Simulation summary

Within DFT-r2SCAN, the H-N pair (H_i–N_O) in corundum (aluminum(III) oxide) (charge 0, C1 symmetry, atom: the defect's H, with 1 N as neighbours) is found to have a single-atom (Einstein) wavenumber (stiffest axis, with all other atoms held) of 3285 cm-1, a single-atom (Einstein) wavenumber (middle axis, with all other atoms held) of 1234 cm-1 and a single-atom (Einstein) wavenumber (softest axis, with all other atoms held) of 871 cm-1.
the aqueous cleavage of the Ge-H bond of Ge(SiH3)3-H (a cluster model of SiGe) by OH⁻ (3 further explicit waters, etchant at 1 mol/L, direct path with no adduct) was studied in ωB97M-V/C-PCM//B3LYP-D4 (remark: this method missed its lab check), where its Gibbs energy of the reactant complex relative to the separated reactants (25 °C) equals 43.8 kJ/mol, its Gibbs energy of the transition state relative to the separated reactants (2 Ge-O bonds form, Ge-H breaks and H transfer, 25 °C) equals 128.5 kJ/mol and its Gibbs energy of the product complex relative to the separated reactants (25 °C) equals 30.7 kJ/mol.
brookite TiO2(001) (Pbca, free-standing slab, 6 cation layers) (hkl in the 9.2 × 5.4 × 5.1 Å cell setting, 1 NH3/50 Å² adsorbed on each face) was studied in PBEsol on r²SCAN+rVV10 geometries (remark: not checked against measurements), where its surface energy (mean of both faces, relative to the crystal and free NH3 at 0 K) equals 0.72 J/m2 and its energy change from the bare film (per NH3 taken up, negative if favorable) equals -0.985 eV.
Within HISS, a near-interface C dangling bond with three Si neighbours in SiO2 on the polar 4H-SiC surfaces (0.8 Å into the 4H-SiC from interface 2, the C face, (000-1), of 4H-SiC against SiO2, total charge 0, reaction: C-H + H′2 → C-H′ + HH′) (remark: one path at one site in one model; the same calculation in HSE06 missed its lab check) is found to have an energy of the initial state relative to the neutral passivated site alone and H2 in the gas of 0.02 eV, an energy of the transition state relative to the neutral passivated site alone and H2 in the gas of 3.55 eV and an energy of the final state relative to the neutral passivated site alone and H2 in the gas of 0.02 eV.
the reaction cyclo[C(CH(CH3)2)CH(O)CHC(CH3)CHCH]* → cymene* + O* on Ru(0001) (cymene: p-cymene) was studied in harmonic transition-state theory on RPBE//rev-vdW-DF2, where its log10 of the forward rate constant in s⁻¹ (200 °C) equals 7.9, its log10 of the forward rate constant in s⁻¹ (300 °C) equals 8.9, its log10 of the forward rate constant in s⁻¹ (400 °C) equals 9.6 and its log10 of the backward rate constant in s⁻¹ (300 °C, per site at unit coverages) equals -4.3.
Within r²SCAN+rVV10//rev-vdW-DF2, SiN(CH3)2* + H* → HN(CH3)2* + Si* on an Si-terminated tetragonal-phase MoSi2(112) slab (remark: the same calculation in rev-vdW-DF2 missed its lab check; the saddle is only one stage's, and another may be higher; DFT didn't follow the whole path) is found to have an activation barrier from the separately adsorbed reactants of 1.07 eV.
Within LAK on r²SCAN geometries, a Zn atom (bonded to 4 O at 1.89 to 2.27 Å) in InGaZnO4 (amorphous, low density, 5.53 g/cm³) (sample 6, generated by quenching, no defect introduced) (remark: such values missed their lab check; a learned potential made the glass) is found to have a quadrupole coupling C_Q of ⁶⁷Zn of 46.5 MHz.
Co at the coincidence interface of Cu(111) with Ru(0001) (one solute atom per 0.72 nm², matched at 13:12 surface cells, rotated by 16.1°, Ru strained by -2.7% and -2.7%) was studied in DFT-PBEsol (remark: the same calculation in r2SCAN missed its lab check; an idealized interface, with no sites tried inside the Ru; the conductor would break within itself first), where its Rice-Wang change in the work of separation per solute atom (negative if embrittling) (solute on the Cu fracture surface) equals 0.28 eV.
the neutral loss of SeI3 from rearranged gaseous SeI4⁺ yielding I⁺ was studied in ωB97M-V//ωB97X-D3(BJ) (remark: not checked against measurements), where its dissociation energy at 0 K equals 3.32 eV.
the gas-phase dissociation SiH2(NHMe2) → SiH2 + HNMe2 was studied in PBE0-D3(BJ)//ωB97X-D3(BJ) (remark: not checked against measurements), where its bond dissociation energy at 0 K equals 1.51 eV.
Within DFT-r2SCAN, a Zn atom (bonded to 4 O; 2.64 Å from the defect) at interstitial H (charge -1; as a hydroxyl; nearest metals Zn at 2.2 Å, Zn at 2.3 Å, Zn at 2.4 Å, Zn at 2.6 Å and In at 2.8 Å) in amorphous indium zinc oxide with an atomic In:Zn ratio of 1:3 (remark: not checked against measurements; a learned potential made the glass; it may ionize in a larger cell; metals trap two of the electrons, and in HSE06 such forms are almost never as stable as charge +1; without the cell's charged background, about 0.2 eV higher per unit of positive charge; with the core hole its sign may differ) is found to have an initial-state Zn 1s binding-energy shift (relative to its element's mean in the defect-free film) of 0.40 eV and an initial-state Zn 1s binding-energy shift (relative to the same atom without the defect) of -0.19 eV.
A Na atom occupying a C lattice site in 4H-carborundum (4H polytype, hexagonal C site, charge state +3, Na relaxed off-center, resembling a vacancy-interstitial pair, free-carrier scattering neglected, defect concentration 1×10²⁰ cm⁻³, RTA at 300 K) was studied in r²SCAN + T-matrix and Boltzmann transport (remark: this method missed its lab check on dopants that give free carriers; the defect's scattering is probably a little low), where its phonon frequency (below which 50% of the heat is carried) equals 2.4 THz and its phonon mean free path (below which 50% of the heat is carried) equals 1000 nm.
wurtzite Al0.83Sc0.17N with Ga on 8.33% of the cation sites (stress-free, one quasi-random Al36Sc8Ga4N48 cell, lowest unconstrained path found for polarization reversal in 48 formula units) was studied in HSE06 on r²SCAN+rVV10 geometries, where its computed band gap (at the transition state) equals 4.44 eV.
Within HISS, interstitial O in amorphous In-Ga-Zn oxide (In:Ga:Zn = 1:2:1) (at a site where it rests at charge 0 as a peroxide ion, with O bonded to Ga at 1.93 Å, Zn at 2.11 Å, and O bonded to Ga at 1.93 Å, In at 2.23 Å) (remark: a learned potential made the glass; not checked against measurements, and a related check on crystals missed; a single hole may be bound too weakly; one site in one model) is found to have an effective correlation energy U of -0.35 eV.
CCHCHCC(a) → CHCHC(a) + C2(a) at the Al-terminated RuAl(100) surface was studied in harmonic transition-state theory on optB88-vdW//rev-vdW-DF2 (remark: the same calculation in rev-vdW-DF2 missed its lab check on barriers), where its log10 of the forward rate constant in s⁻¹ (200 °C) equals 3.6, its log10 of the forward rate constant in s⁻¹ (300 °C) equals 5.4, its log10 of the forward rate constant in s⁻¹ (400 °C) equals 6.6 and its log10 of the backward rate constant in s⁻¹ (300 °C, per site at unit coverages) equals 8.2.
Within r²SCAN+rVV10, 6-atom Pd nucleus on a Cu(100) substrate (lowest-energy isomer identified, without surface reaction) (remark: this method missed its lab check; a larger cell may hold a lower, longer shape; rests on an intact structure that is metastable against reacting with the surface) is found to have an energy to detach one atom as an isolated adatom of 0.54 eV.
The C-As pair (C_O–As_Si) in α-quartz silicon(IV) oxide [P3221] (charge 0, spin 1/2, about C1 symmetry, nucleus: Si with 4 O at 1.60 to 1.64 Å, 2.81 Å from the atom with the most spin) was studied in DFT-HSE06, where its net spin on the atom (in its Voronoi cell) equals 0.014 electrons, its net s spin on the atom (in its PAW sphere) equals 0.005 electrons, its net p spin on the atom (in its PAW sphere) equals 0.007 electrons and its net d spin on the atom (in its PAW sphere) equals 0.003 electrons.
Within B2GP-PLYP-D3(BJ)//ωB97X-D3(BJ), the gas-phase dissociative ionization e⁻ + GaCl(NMe3) → Ga(NMe3)⁺ + Cl + 2 e⁻ (remark: not checked against measurements) is found to have a thermochemical threshold energy at 0 K of 9.46 eV.
Within rev-vdW-DF2, N2(ads) on Mo(110) (remark: this method missed its lab check) is found to have an adsorption energy (negative if bound) of -1.61 eV and a formation energy (against NH3(g) and H2(g)) of 0.08 eV.
The reaction H* + H* → H2(g) (recombinative desorption; both atoms leave one Ge atom) with both atoms from the first of two neighbouring top atoms that aren't dimerised (GeH-H and SnH-H) on Ge(001)-(2×1):H (slab model with a 2.56 nm² lateral cell) was studied in rev-vdW-DF2//r²SCAN+rVV10 (remark: r2SCAN+rVV10 missed its lab check on barriers), where its activation barrier equals 1.49 eV and its reverse barrier (from the adsorbed products) equals 0.87 eV.
Within PBE0-D3(BJ)/SMD//B3LYP-D4, H3PO4-induced splitting of GaCl2(H2O)-PH2 (GaP model cluster) at its Ga–P bond under aqueous conditions (3 additional explicit water molecules, 1 M etchant, pathway in which the metal first binds the incoming group) (remark: this method missed its lab check; the change with temperature is unreliable; the metal has fewer neighbors than in many solids, so may react far more easily than its film; the metal may hold too few waters; ωB97M-V's barriers on metals are below measured ones) is found to have a log10 of the Eyring rate per bond in s⁻¹ (80 °C, 1 mol/L of etchant) of 5.6 and a log10 of the Eyring rate per bond in s⁻¹ (160 °C, 1 mol/L of etchant) of 4.9.
an isolated pair of neutral Tc and Pt atoms (lowest electronic state found, head-on collision, by centre-of-mass energy) was studied in scalar-relativistic PBE0 (remark: not checked against measurements; lacks spin-orbit coupling, which matters here), where its distance of closest approach (at 1 eV) equals 1.814 Å, its distance of closest approach (at 3 eV) equals 1.749 Å, its distance of closest approach (at 10 eV) equals 1.605 Å, its distance of closest approach (at 30 eV) equals 1.414 Å and its distance of closest approach (at 100 eV) equals 1.181 Å.
Within DFT (LDA), polar orthorhombic (Pca21) HfO2 with Ba on 3.12% of the cation sites and compensating vacancies on 1.56% of the O sites (stress-free, one quasi-random Hf31BaO63 cell, uniform polarization reversal through the tetragonal structure) (remark: not checked against measurements) is found to have a switching barrier of 78.3 meV per formula unit, an energy of the reversed state relative to the start, with the dopants left in place of 49.7 meV per formula unit and a spontaneous polarization (half the charge switched along c) of 51.3 μC/cm².
Within rev-vdW-DF2, PF3 adlayer on Si-terminated MnP-type RhSi(011) (b < a < c) (slab area 1.58 × 10⁻¹⁴ cm² per cell) is found to have a work function (2.5 per nm²) of 5.30 eV, a mean Bader charge per adsorbate (2.5 per nm²) of -0.02 e, a work function (3.2 per nm²) of 5.32 eV, a mean Bader charge per adsorbate (3.2 per nm²) of -0.01 e, a work function (3.8 per nm²) of 5.35 eV and a mean Bader charge per adsorbate (3.8 per nm²) of 0.00 e.